First-principles data

[PBEsol] Si: the Si(001) surface with 2 Ge, 1 Sb and 1 Si added, structure 86f10c: energy relative to the starting structure = -1.75 eV